Task: estimate the r2SCAN result for ScZr₂InN (space group P4/mmm, tetragonal).
Answer: 3d-projected local density of states at the Fermi level per eV per scandium atom 0.64, 4d-projected local density of states at the Fermi level per eV per zirconium atom 1.00, 5s-projected local density of states at the Fermi level per eV per indium atom 0.003, 5p-projected local density of states at the Fermi level per eV per indium atom 0.061 and 2p-projected local density of states at the Fermi level per eV per nitrogen atom 0.068